At the DFT-PBEsol level, the band of the antisymmetric C-H stretch of CH3 bonded to Si (6 modes per cell) at the reacting site before the step O-SiMe3* + ZrCl4 → O-ZrCl3* + SiMe3Cl (earlier: SiMe3(NMe2) binds at O-H and loses NMe2 as HNMe2) on α-cristobalite SiO2(101) with 4.9 single silanols per nm² (1.6 nm² cell) shows a mean length of the stretching bonds of 1.104 Å. According to rev-vdW-DF2, the band of the antisymmetric N-C stretch of CH3 bonded to N (mixed with the rock of CH3 bonded to N; the lower in wavenumber of 2 such; one mode per cell) at the reacting site after the step Hf(NMe2)4 → Hf(NMe2)3* + NMe2* on Ru(0001), with a quarter layer of O in hcp hollows (2×2) (1.0 nm² cell) (remark: the product may have lower forms) has a mean length of the stretching bonds of 1.479 Å.